First-principles data

monoclinic AlInGa6As8 in Pm, No. 6 / MACE-MPA-0 (machine-learned potential) / bulk modulus: 62 GPa
(001) monoclinic PtPdTe4 surface in P21/c, No. 14, 9.9 Å film / PBE / surface energy: 0.31 J/m2
MnSb2F12 in P-1 / HSE06 / net moment: 0.33 μB/atom
GaP, (110) thin film, about 10 Å thick, with As for the outermost P / PBE / ionization energy: 4.94 eV
rhombohedral NiFeSb in R3m, No. 160, V_Fe (q = 0) defect, 24-atom cell, from the pure elements / r²SCAN / defect formation energy: 0.01 eV
(11-20) trigonal InAl2N2As surface in P3m1, No. 156, 8.7 Å film / PBEsol / work function: 4.40 eV
(11-20) trigonal CaAgGaSb2 surface in P3m1, No. 156, 9.1 Å film / PBEsol / surface energy: 0.47 J/m2
monoclinic Sb4Se3TeS2 in Cm, No. 8 / PBE+D3(BJ) / mean distance from Te to its 3 nearest neighbours: 2.954 Å / mean distance from S to its 3 nearest neighbours: 2.785 Å
monoclinic GaAlInB5N8 in Pm, No. 6 / PET-OMAD-S (machine-learned potential) / volume: 8.2 Å³/atom
monoclinic Ge3SiC in Cm, No. 8 / LDA / energy of formation: 0.32 eV/atom
monoclinic CrCl3 in C2/m, No. 12, 2D sheet, 2 layers / LDA / largest spin moment on one atom: 2.634 μB
Bi2Sb2Se3Te3 in P-1, neutral Bi-on-Te antisite (3-fold site), 30-atom cell / PBE+D3(BJ) / mean outward shift of the defect site's first shell of neighbours: -0.074 Å / largest shift of a host atom: 0.114 Å
orthorhombic PtPdSi2 in Pmc21, No. 26 / PET-OMAD-S (machine-learned potential) (remark: without LO-TO splitting) / top optical phonon: 391 cm-1
(110) tetragonal SnSiGe2 surface in I-42d, No. 122, 8.3 Å film, hydrogen-capped / HSE06@PBE / computed smallest direct gap: 1.727 eV
rhombohedral GeSb2Se4 in R3m, No. 160, 2D sheet, 1 layer / rev-vdW-DF2 (remark: doubtful) / electron affinity: 5.75 eV
trigonal ScInAlN3 in P3m1, No. 156 / PET-MAD-S 1.6 (machine-learned potential) (remark: without LO-TO splitting) / top optical phonon: 714 cm-1